DFT results

Task: estimate the r2SCAN meta-GGA result for Fe3AlInSi3 in #2.
Answer: ΔE_mix vs. P-1 Fe3Al2Si3 and P-1 Fe3In2Si3 -10.97 meV per atom